DFT results

## TiNbGe in P-62m, (10-10) surface, 17.8 Å film
MACE-MPA-0 (machine-learned potential) results
surface energy: 2.13 J m⁻²

## HgZn4SeTe4 in R3m, (11-20) surface, 6.4 Å film
HISS results
ionisation energy: 5.99 eV

## Mn3Co in P4/mmm, (110) surface, 5.9 Å film
r2SCAN meta-GGA results
magnetic moment: 3.37 Bohr magnetons per atom

## TaIrZn2 in I-4m2, neutral point defect V_{Zn} (site 2 of 2), 32-atom cell, from the pure elements
PET-OMAD-S (machine-learned potential) results
defect formation energy: 0.47 eV

## Ba3SnN in P6_3/mmc, neutral point defect V_{Ba}, 30-atom cell
r2SCAN meta-GGA results
mean outward NN displacement Δr around the defect: 0.255 Å
largest displacement of a host atom: 0.287 Å

## V6Au, slab cut parallel to the (10-10) plane, about 10 Å thick ({541} on the underlying cubic axes), with Nb for the outermost V
r2SCAN meta-GGA results
density of states N(E) averaged over approximately EF ± 0.2 eV: 1.025 states/eV per atom

## HfTi2S6 in C2/m
r2SCAN+D3(BJ) results
strong optical absorption onset E_onset at 10 μm⁻¹: 1.329 eV
R at 589 nm: 42.93 %
index of refraction at 589 nm: 3.630
k (589 nm): 2.001
index of refraction at 193 nm: 1.697
k (193 nm): 1.615

## AgIn5, (010) film, about 13 Å thick, with Pb for the outermost In
r2SCAN meta-GGA results
work function φ: 3.65 eV